PBEsol run on WRh3 (Pm-3m) finished: formation energy = -0.2 eV per atom
vdW-DF3-opt2 run on Ti₃NbO₈ (Pmm2), V_Ti[0] center (site 3 of 3), supercell size: 24 atoms finished: density of states within about 0.4 eV of the Fermi level = 0.393 states/eV per atom
r²SCAN run on Pd₄V₃ (Cmmm), Ag_Pd center (15-fold site), site fraction 1/16 finished: substitution energy = 0.5 eV
PBEsol run on SnGe₄Si (P1), As_Sn center (next to 2 Ge and 2 Si), site fraction 1/4 finished: substitution energy = 0.3 eV